Simulation summary

We ran PBEsol on SrCaCd4Se6 (C2) (remark: doubtful: the cell and its end members may not have kept one structure) and found that its energy of mixing from SrCa5Se6 and SrCd5Se6 in the C2/m structure is 15.75 meV/atom.